Computed values

compound	symmetry	system	method	remark	result	observed
L12 Ni₃Fe	-	-	vdW-DF-cx	-	D(E) averaged from about 0.2 eV below to about 0.2 eV above EF 0.751 states/eV per atom; spin polarization near the Fermi level -59.51 %; largest single-site spin moment (m_max) 2.916 Bohr magnetons	ordered moment 2.97 μB (Cu3Au type (L1_2), for Fe, 298 K, neutron diffraction and magnetization)
TaB	Fm3̄m	(001) slab, 4.6 Å thick film	DFT (PBE)	-	D(E) averaged from about 0.2 eV below to about 0.2 eV above EF 0.274 states/eV per atom	-
CrSi2-type TaGe₂	-	(0001) slab, 11.2 Å thick film	BLYP	-	D(E) averaged from about 0.2 eV below to about 0.2 eV above EF 0.718 states/eV per atom	-
Nb₅Te₄	I4/m	(001) slab, 3.6 Å thick film	DFT (PBEsol)	-	D(E) averaged from about 0.2 eV below to about 0.2 eV above EF 0.765 states/eV per atom	-
rhombohedral Sb	-	(112̄0) slab, 13.0 Å thick film	DFT (PBEsol)	-	D(E) averaged from about 0.2 eV below to about 0.2 eV above EF 0.317 states/eV per atom	-
RhAl₃	Pm3̄m	(111) slab, 4.4 Å thick film	DFT (PBE)	-	D(E) averaged from about 0.2 eV below to about 0.2 eV above EF 0.356 states/eV per atom	-
CoAg	R3̄m	(112̄0) slab, 6.8 Å thick film	DFT (PBE)	-	D(E) averaged from about 0.2 eV below to about 0.2 eV above EF 1.077 states/eV per atom; spin polarization near the Fermi level -68.88 %; largest single-site spin moment (m_max) 1.874 Bohr magnetons	-
TaNbC2	P4/mmm	(110) surface, 6.7 Å film	DFT (LDA)	-	D(E) averaged from about 0.2 eV below to about 0.2 eV above EF 0.406 states/eV per atom	-
PdNiGeSi	P21/m	-	DFT (PBEsol)	-	D(E) averaged from about 0.2 eV below to about 0.2 eV above EF 0.302 states/eV per atom	-
MgHgS₂	P4/mmm	(110) slab, 13.6 Å thick film	DFT (PBE)	-	D(E) averaged from about 0.2 eV below to about 0.2 eV above EF 0.207 states/eV per atom	-
TaPbSe₂	P6̄m2	(112̄0) slab, 7.0 Å thick film	DFT (r2SCAN)	doubtful	D(E) averaged from about 0.2 eV below to about 0.2 eV above EF 0.365 states/eV per atom	-
CoPtGeSi	Pmn21	(100) surface, 7.0 Å film	DFT (PBEsol)	-	D(E) averaged from about 0.2 eV below to about 0.2 eV above EF 0.681 states/eV per atom	-
anti-NiAs-type NbN	-	(101̄0) slab, 5.1 Å thick film	DFT (PBEsol)	-	D(E) averaged from about 0.2 eV below to about 0.2 eV above EF 0.784 states/eV per atom	-
rock-salt NbC	-	(001) slab, 17.9 Å thick film	RPBE	-	D(E) averaged from about 0.2 eV below to about 0.2 eV above EF 0.390 states/eV per atom	-
InGaBi₂	P4̄m2	(001) slab, 19.1 Å thick film	DFT (PBEsol)	doubtful	D(E) averaged from about 0.2 eV below to about 0.2 eV above EF 0.276 states/eV per atom	-
TiWAgCu2	I4mm	-	DFT (r2SCAN)	-	D(E) averaged from about 0.2 eV below to about 0.2 eV above EF 0.834 states/eV per atom	-